First-principles data

With RPBE ΔSCF on r2SCAN+rVV10 geometries, we obtain for a C atom (in C6H18N3Si; bonded to 3 H and N; one of 6 alike) of reacted SiH(NMe2)3 (split into C6H18N3Si (on O) and H (on Ru)) on Ru(0001) slab with an ordered (2×2) overlayer of O adatoms in threefold hcp positions (¼ monolayer) (coverage 0.99 per nm²) (remark: its lab check passed, but had no case like this; other products may be lower; the hole is probably overscreened in this small cell) a C 1s core-level binding energy relative to EF (calibrated against one experimental peak) of 286.22 eV.
With rev-vdW-DF2, we obtain for P/θ-TaN(0001) (single adatom, clean Ta-terminated surface) a nearest Ta neighbor distance in the transition-state geometry of the most favorable hop of 2.41 Å, a height h at the TS of the most favorable hop, above the top atom of the clean surface of 1.90 Å, a QTAIM (Bader) charge at the saddle point of the lowest-barrier hop of -0.97 e and an abs(μ_spin) on the adatom (Hirshfeld, easiest-hop saddle) of 0.00 μ_B.
Calculations on the reaction Li(acac)* → Li vacancy + Li(acac)(g) at a top Li atom (originally bonded to 5 F) on LiF(100) facet (1.18 nm² cell) with RPBE//r2SCAN+rVV10 (remark: not checked against measurements) yield an energy change on desorption of the etch product of 1.21 eV.
With r2SCAN+rVV10, we obtain for zinc blende GaN doped with 33.3% Gd on the cation sites (stress-free, one quasi-random Ga32Gd16N48 cell) (remark: not checked against measurements) an a-axis lattice parameter of 4.756 Å.